compound & space group & system & method & remark & result \\
\hline
V_O defect in the interface region of a-La$_{2}$O$_{3}$ on a-SiO$_{2}$ & - & d$_{int}$ = 1.8 Å (in a-La$_{2}$O$_{3}$, from interface #1) & HISS & one site in one model; the glass itself may hold the carrier; the defect moves or rebonds away from this site; a lower structure may be missing; the same calculation in HSE06 missed its lab check & transition level above valence band of amorphous La2O3 (+2/0) 4.88 eV \\
AlCTi$_{2}$ & P6$_{3}$/mmc & $\mathrm{N_{i}}$, most favorable position, N surrounded by 3 Al and 2 Ti atoms, supplied by NH$_{3}$ decomposition with H$_{2}$ evolution & DFT (r2SCAN) & not checked against measurements & solution energy (without zero-point energy) -0.46 eV; solution energy (with zero-point energy) -0.88 eV \\
amorphous oxide of In and Ga in the atomic ratio 1:5 & - & O atom (bonded to 1 In and 2 Ga; 3.51 Å from the defect) at interstitial H (charge +1; as a hydroxyl; nearest metals Ga at 2.3 Å, Ga at 2.6 Å, Ga at 2.8 Å, Ga at 2.8 Å and Ga at 2.8 Å) & DFT (r2SCAN) & such values missed their lab check; a learned potential made the glass & quadrupole coupling C_Q of ¹⁷O 6.22 MHz; field-gradient asymmetry η 0.48 \\
amorphous oxide of In and Zn in the atomic ratio 1:2 & - & H atom (of a hydroxyl; nearest O at 0.978 and 1.82 Å; its O has In at 2.12 Å (which has 6 O), In at 2.14 Å (6 O)) at interstitial H (charge +1; as a hydroxyl; nearest metals Zn at 2.3 Å, In at 2.5 Å, In at 2.6 Å, In at 2.8 Å and In at 2.9 Å) & DFT (r2SCAN) & such values missed their lab check, which had only other elements; a learned potential made the glass & quadrupole coupling C_Q of ²H 0.250 MHz; field-gradient asymmetry η 0.07 \\
hydroxylated hexagonal La2O3(0001), with 10.0 OH per nm² & - & surface O atom (bonded to 2 La, and to Si of the adsorbate; 0.1 Å above the adsorbate-free surface's top heavy atom) beside reacted SiHCl3 (split into Cl2HSi (on O) and Cl (on La)), coverage 0.83 per nm² & r2SCAN+rVV10 & one of several forms of this termination; the surface is metastable, as it has a lower form; other products may be lower & shortest bond length O-La 2.49 Å; longest bond length O-La 2.69 Å; bond length O-Si (to the adsorbate) 1.58 Å \\
amorphous oxide of In and Zn in the atomic ratio 1:5 & - & O atom (bonded to 4 Zn at 1.96 to 2.12 Å), pristine structure from quench run 6 & LAK on r2SCAN geometries & such values missed their lab check; a learned potential made the glass & quadrupole coupling C_Q of ¹⁷O 3.55 MHz \\
SiO$_{2}$/4H-SiC(11$\bar{2}$0) interface with one nearby C atom replaced by Si & - & in 4H-SiC, 2.0 Å from interface 1, site coordinated by 4 Si & hybrid DFT (HSE06) & one site in one model & net spin moment (charge state -1) 1 μB; length of the Si atom's shortest bond, to Si (charge state -1) 2.186 Å; intrinsic atomic orbital (IAO) charge of the Si atom (charge state -1) -0.19 e; largest Hirshfeld spin of one atom, on C (charge state -1) 0.25 μB \\
interstitial F in amorphous In-Ga-Zn oxide (In:Ga:Zn = 5:1:6) & - & mean over sites & HISS + transition-state theory with r2SCAN prefactors & a learned potential made the glass; not checked against measurements; a lower hop is often missed; one hop doesn't show how mobile it is & log10 of the lowest-barrier hop's rate per second (charge -1, F moves to another place, at 100 °C) -0.4; log10 of the lowest-barrier hop's rate per second (charge -1, F moves to another place, at 250 °C) 3.5; log10 of the lowest-barrier hop's rate per second (charge -1, F moves to another place, at 400 °C) 5.6 \\
AlN & - & $\mathrm{Pd_{Al}}$, charge +1, spin 1, about C3v symmetry, nucleus: N with 4 Al at 1.87 to 1.90 Å, 4.79 Å from the atom with the most spin, mean of 6 alike & PBEsol on HSE06 geometries & - & isotropic ¹⁴N hyperfine coupling a 1.03 MHz; axial ¹⁴N hyperfine coupling b (A∥ = a + 2b) 0.70 MHz; quadrupole coupling eQVzz/h of ¹⁴N -0.04 MHz; net spin on the atom (in its Voronoi cell) 0.025 electrons \\
amorphous multicomponent oxide with In, Ga and Zn cations in a mole ratio of 1:1:4 & - & Zn atom (bonded to 5 O; 2.59 Å from the defect) at interstitial H (charge -1; as a hydroxyl; nearest metals Zn at 2.3 Å, Zn at 2.5 Å, Zn at 2.5 Å, Zn at 2.6 Å and Zn at 2.9 Å) & HSE06 on r2SCAN geometries & such values missed their lab check; a learned potential made the glass; metals trap two of the electrons, and in HSE06 such forms are almost never as stable as charge +1; includes a lasting rearrangement of the glass & quadrupole coupling C_Q of ⁶⁷Zn 14.9 MHz \\
germanium (100)-(2×1) surface with one SH group and one hydrogen atom per dimer and the groups lined up on one side of the row & - & those unreacted Ge-H bonds that were held in place (4 per cell) around the step S-H* + SiMe3(NMe2) → S-SiMe3* + HNMe2, computational cell 1.3 nm² in area & finite-field PBEsol & not checked against measurements; each bond is taken as a local mode & summed infrared intensity of their stretches (before the step, field normal to the surface) 37 km/mol \\
the reaction Al(acac)I* → AlI* + acac* on Al-terminated NiAl(100) & - & acac: acetylacetonate & RPBE//rev-vdW-DF2 & - & activation barrier from the adsorbed reactant 0.67 eV \\
gaseous Se(NHMe)(NEtMe) & - & name: (ethylmethylamido)(methylamido)selenium & CCSD(T)//ωB97X-D3(BJ) & not checked against measurements & vertical ionization energy 8.28 eV \\
bare, unpassivated ($\bar{1}$11) surface of the monoclinic polymorph of HfO$_{2}$ & - & F atom (in F3S; bonded to S) of reacted SF4 (split into F3S (on Hf and O) and F (on Hf)), surface coverage 0.76 nm⁻² & PBEsol ΔSCF on r2SCAN+rVV10 geometries & its lab check passed, but had no case like this; other products may be lower & core-level F 1s binding energy (from the vacuum level of the adsorbate-free surface, calibrated to one measured line) 692.63 eV \\
amorphous oxide of Ga and Zn in the atomic ratio 5:1 & - & Zn atom (bonded to 4 O; 2.81 Å from the defect) at an O vacancy (charge 0; the missing O was bonded to 3 Ga; nearest metals Ga at 1.6 Å, Ga at 1.7 Å, Ga at 2.1 Å, Zn at 2.8 Å and Ga at 3.0 Å) & HSE06 on r2SCAN geometries & such values missed their lab check; a learned potential made the glass & quadrupole coupling C_Q of ⁶⁷Zn 17.3 MHz \\
unmodified ($\bar{1}$11) face of monoclinic-phase ZrO$_{2}$ & - & reaction Zr* + CH3SH(g) → Zr(SCH3)* + H* (on O) at a top Zr atom (originally bonded to 6 O), periodic surface cell, 1.33 nm² in area & RPBE//r2SCAN+rVV10 & not checked against measurements & reaction energy of the ligand's uptake -0.67 eV \\
aqueous conversion of [Ni(NH3)(H2O)5]³⁺ (octahedral, doublet) to [Ni(NH3)(H2O)5]³⁺ (octahedral, quartet) & - & - & PBE0-D3(BJ)/SMD//B3LYP-D4 with no outer waters & not checked against measurements & standard Gibbs energy change at 25 °C 54.6 kJ/mol \\
reaction Cu(iPr-amd)* → Cu(CH3CH(CH2)NC(CH3)NCH(CH3)CH3)* + H* on Al-terminated θ-CuAl2(001) precovered with 16.4 H per nm² & - & 1.83 nm² cell, iPr-amd: N,N'-diisopropylacetamidinate & RPBE//rev-vdW-DF2 & the surface itself rearranges; the layer rearranges into a higher form than its reference, and a lower one may exist; may include a further rebuilding of the surface & activation barrier from the adsorbed reactant 2.19 eV; energy of the transition state less that on the clean surface, both relative to the gas 1.13 eV \\
gas-phase dissociative electron attachment e⁻ + Mg(iPr)2 → Mg(iPr)⁻ + iPr & - & - & r2SCAN-D4//ωB97X-D3(BJ) & not checked against measurements & thermochemical threshold energy at 0 K 0.93 eV \\
ZrSiO4 & I41/amd & La on Zr's site next to interstitial H, charge -1, spin 1/2, about C1 symmetry, nucleus: O with 1 Si at 1.60 Å and 2 Zr at 2.15 to 2.20 Å, 2.15 Å from the atom with the most spin & PBEsol on HSE06 geometries & this charge is never the stable one; the sign means little, as η is near 1 & quadrupole coupling eQVzz/h of ¹⁷O -2.47 MHz \\
amorphous In-Ga-Zn oxide (In:Ga:Zn = 3:1:1) & - & O atom (bonded to 3 In and 1 Ga; 3.45 Å from the defect) at an O vacancy holding one H (charge +1; as H on metal; the missing O was bonded to 2 In, 1 Ga and 1 Zn; nearest metals Ga at 1.7 Å, In at 2.2 Å, In at 2.3 Å, Zn at 2.7 Å and Ga at 3.2 Å) & LAK on r2SCAN geometries & such values missed their lab check; a learned potential made the glass; includes a lasting rearrangement of the glass & quadrupole coupling C_Q of ¹⁷O -1.78 MHz \\
the reaction (CH3)3CNH2* → CH3C(CH2)(CH3)NH2* + H* on Ir(111) precovered with 3.1 acac per nm² & - & 1.61 nm² cell, acac: acetylacetonate & harmonic transition-state theory on rev-vdW-DF2 & this method missed its lab check on clean surfaces' barriers; the layer has a lower arrangement that the search missed; the layer rearranges into a higher form than its reference, and a lower one may exist; the search may have missed a lower arrangement of the layer; any barrier to entering the layer is left out; may be too fast, as any rise to the separated fragments isn't counted & log10 of the reaction probability per collision from the gas (300 °C, if the layer doesn't block it) -7.9 \\
BaZrO$_{3}$ (perovskite, 8 f.u.) with Zr-for-Ba substitution (×1) and Ba vacancy (×1) & - & Pmm2 symmetry, lowest in energy of the configurations tested, relaxed at zero stress & r2SCAN+rVV10 & not checked against measurements & computed band gap 3.8 eV \\
a shorted capacitor of wurtzite GaN (0001) between RuO2-ended SrRuO3(001) electrodes & - & 8 cation planes thick, cubic perovskite SrRuO3 strained to fit the film, single domain, at the interface that the polarization points away from & r2SCAN+rVV10 & not checked against measurements; an electrode reconstructed; an interface reacted & areal density of N-N bonds 1.3 per nm²; shortest length of N-N bonds 1.29 Å; mean length of N-N bonds 1.29 Å \\
V_O carrying 2 extra H atoms near the Al$_{2}$O$_{3}$/Al$_{0.25}$Ga$_{0.75}$N(0001) heterointerface & - & Al$_{0.25}$Ga$_{0.75}$N(0001)/a-Al$_{2}$O$_{3}$, Ga face, interface 1, distance 0.8 Å into a-Al$_{2}$O$_{3}$ & hybrid DFT (HSE06) & one site in one model; the passivant doesn't stay bonded at the defect; not checked against measurements & binding energy (positive if bound) relative to 2 free H atoms (charge +1 before and after) 3.61 eV \\
amorphous oxide of Ga and Zn in the atomic ratio 2:1 & - & mean spectrum of 8 random O atoms, defect-free quenched configuration #3, spectral broadening 1 eV, measured ZnO peak used as the energy calibration standard & LAK with a full core hole on r2SCAN geometries & not checked against measurements; a learned potential made the glass & peak cross-section of the O K-edge absorption (the only peak) 0.98 Mb \\
sapphire (Al$_{2}$O$_{3}$) & - & $\mathrm{Ga_{Al}}$–$\mathrm{C_{Al}}$ complex, charge +3, C1 symmetry, local vibrational mode: the 3rd highest of 3, mostly of atoms other than the defect's C & PBEsol at r2SCAN's lattice & its lab check passed, but had no case like this & harmonic wavenumber 1038 cm-1 \\
AlCV$_{2}$ & P6$_{3}$/mmc & vacancy-mediated migration of Ir, on the Al sublattice, in a pair with one Al vacancy & DFT (r2SCAN) & not checked against measurements & solute-vacancy binding energy (positive if they attract) 0.04 eV \\
α-In$_{2}$Se$_{3}$-type In$_{2}$Te$_{3}$ bilayer with AcBbA BcCaB stacking and the fourfold-coordinated cations of both layers next to the interface & - & stacking notation starts at the bottom, capitals mark anions & HSE06 on r2SCAN+rVV10 geometries & not checked against measurements; a layer's own planes slip at some shifts, so it may keep its form only by symmetry & mean electrostatic potential at the upper layer's atoms minus the lower's -29.7 mV \\
rupture of the Si–N linkage of Si(NHSiH$_{3}$)(NH$_{2}$)$_{2}$-NHSiH$_{3}$, a molecular model of silicon nitride, by HF together with HCl in aqueous medium & - & reactants plus 3 explicit H2O, preformed etchant complex conc. 1 M, associative mechanism & ωB97M-V/SMD//B3LYP-D4 & this method missed its lab check; probably overstates the barrier, as another protonated group would leave first; ωB97M-V's Si-N barriers are far below those from measured etch rates & gas-phase electronic part of the Gibbs energy barrier at 25 °C 59.4 kJ/mol; continuum solvation part of the Gibbs energy barrier at 25 °C -4.7 kJ/mol; zero-point part of the Gibbs energy barrier at 25 °C -9.3 kJ/mol; thermal enthalpy part of the Gibbs energy barrier at 25 °C -8.6 kJ/mol; entropic (-TΔS) part of the Gibbs energy barrier at 25 °C 19.6 kJ/mol \\
Si$_{0.5}$Ge$_{0.5}$(100) with OH bonded to each dimer's Si and H bonded to its Ge, alternating from side to side along the dimer row & - & band of the umbrella of CH3 bonded to Si (3 modes per cell) at the reacting site after the step O-H* + SiMe3(NMe2) → O-SiMe3* + HNMe2, computational cell 1.2 nm² in area & rev-vdW-DF2 & one random arrangement of the alloy; the product may have lower forms & harmonic wavenumber (intensity-weighted mean) 1232 cm-1 \\
second intermediate in the OH⁻-mediated aqueous cleavage of the Si-Si bond of the silicon model cluster Si(SiH$_{3}$)$_{2}$(OH)-SiH$_{3}$ & - & no further explicit waters, etchant at 1 mol/L, associative path; at this point: with the bond broken and a new group on the center & B3LYP-D4/C-PCM & - & Si-Si distance (bond to the leaving group) 4.061 Å \\